First-principles data

According to DFT (LDA), Rb3Sc2AlSb3H3 in R3 has a ΔH_mix relative to RbScSbH (P3m1) and RbAlSbH (P3m1) of 17.40 meV/atom.

According to r2SCAN0, Rb3ScAl2Sb3H3 in R3, rhombohedral has a ΔH_mix relative to RbScSbH (P3m1) and RbAlSbH (P3m1) of 18.45 meV/atom.